First-principles data

With rev-vdW-DF2, we obtain for MgCaP2TeSe5 in P1, No. 1 (remark: doubtful) a direction-averaged hole mass m_h (harmonic mean) of 0.622 m₀.